Computed values

* aqueous-phase hydrolysis of the Si-O linkage by H3O⁺ in the Si(OH)3-OSi(OH)2F cluster representing SiO2, 3 further explicit waters, etchant at 1 mol/L, associative path: ωB97M-V/C-PCM//B3LYP-D4 (remark: this method missed its lab check; the change with temperature is unreliable; a structure keeps a stray imaginary mode; probably too high, as the hydronium must stay beside the bond) log10(k_Eyring/s⁻¹) per bond at 80 °C with 1 mol/L etchant -2.7, log10(k_Eyring/s⁻¹) per bond at 160 °C with 1 mol/L etchant -1.9